compound & space group & system & theory & calculated lowest direct band-gap energy E_dir [eV] \\
\hline
3R-MoS2 & R3m, rhombohedral & uniaxial strain ε = +2% along [0001] & LAK & 1.953 \\